Calculated properties

When MgCd₂BiClI₂ (space group #6) is calculated with AM05, the volume is 39.6 Å³ per atom.
We ran PBEsol on HfRuTiSi₂ (space group #119) (remark: without LO-TO splitting) and found that its highest zone-center phonon is 538 cm⁻¹.
We ran r2SCAN on Sr₂CuO₂I (space group #166) and found that its elastic constant C33 is 86.11 GPa, its elastic constant C44 is 16.82 GPa, its Poisson's ratio (Hill average) is 0.322, its longitudinal speed of sound in a polycrystal is 4.114 km/s, its transverse speed of sound in a polycrystal is 2.110 km/s and its elastic Debye temperature is 243.7 K.
We ran HISS on Mg₂Sc₆O (space group #225) (remark: without LO-TO splitting) and found that its highest zone-center phonon is 334 cm⁻¹.